Q: What does rev-vdW-DF2//r2SCAN+rVV10 give for the reaction O-Mo(NtBu)2(NMe2)* + H2O → O-Mo(NtBu)2(OH)* + HNMe2 (co-reactant's ligand exchange; following O-H* + Mo(NtBu)2(NMe2)2 → O-Mo(NtBu)2(NMe2)* + HNMe2; the grafted Mo is bonded to one O of the surface) on low-cristobalite SiO2(101) with 4.9 single silanol groups per square nanometre (1.63 nm² supercell) (remark: r2SCAN+rVV10 missed its lab check on barriers)?
A: The activation barrier from the adsorbed state is 0.50 eV, the transition state energy with respect to the isolated reactants is -0.19 eV, the barrier for the back reaction of the adsorbed products is 0.46 eV and the maximum uphill energy along the full pathway through desorption, from any state to any later one is 0.81 eV.

Task: estimate the HSE06-D3(BJ)//r2SCAN+rVV10 with a CCSD(T) cluster correction result for the etch step (*Si)2(*SiH)CH + HCl(g) → (*Si)(*SiH)CH2 + *SiCl (HCl breaking the C-Si back bond; C in place of the reacting Si atom) on dimerized Si(100)-(2×1) with one terminal Si-H bond per dimer atom (cell area 1.18 nm²) (remark: r2SCAN+rVV10 missed its lab check on barriers).
Answer: energy barrier from the adsorbed reactants to the transition state 1.54 eV, barrier height relative to the separated reactants 1.32 eV, energy barrier for the reverse reaction 1.60 eV and overall barrier height (largest energy of any state relative to any preceding state) 1.54 eV

Task: estimate the ωB97M-V//r2SCAN+rVV10 result for the reaction Ge-H* + SiH3Me → Ge-SiH2Me* + H2 (SiH3Me = methylsilane) on 2×1 reconstruction of the Si0.5Ge0.5 (100) surface terminated with one hydrogen per dimerized atom (surface cell area 1.22 nm²) (remark: r2SCAN+rVV10 missed its lab check on barriers; one random arrangement of the alloy).
Answer: Ea from the adsorbed state 2.29 eV and TS energy relative to separated reactants 1.95 eV

Q: What does HSE06-D3(BJ)//r2SCAN+rVV10 give for the reaction N-SiH2I* + NH2 → N-SiHI* + NH3 (hydrogen abstraction by a radical; following N-H* + SiH2I2 → N-SiH2I* + HI; the grafted Si is bonded to one NH of the surface) on β-Si3N4(0001) with NH2 at 6.0 × 10¹⁴ cm⁻² and NH at 6.0 × 10¹⁴ cm⁻² (cell area 1.50 nm²) (remark: not checked against measurements)?
A: The Ea (from the adsorbed state) is 0.09 eV, the ETS relative to the separated reactants is -0.15 eV, the transition-state energy relative to the adsorbed products is 1.18 eV and the maximum rise in energy from any state to a later one on the full reaction and desorption profile is 0.32 eV.